DFT (PBEsol) run on (100) Hg₅S₃Se₂ surface [No. 5], film 14.2 angstroms in thickness finished: computed smallest direct gap = 0.604 eV
HSE06@PBE run on (112̄0) CuPt-ordered In₂PAs surface, film 6.3 angstroms in thickness finished: computed smallest direct gap = 1.462 eV
HSE06 hybrid DFT run on (010) CsK₂CdF₅ surface [No. 71], film 9.6 angstroms in thickness finished: computed smallest direct gap = 5.179 eV
HSEsol run on (010) Rb₂Au₂SeTe surface [No. 38], film 7.0 angstroms in thickness (remark: doubtful: the cells may differ in a second way, such as a distortion that only some of them made, so their differences needn't come from the stated change) finished: computed smallest direct gap = 2.553 eV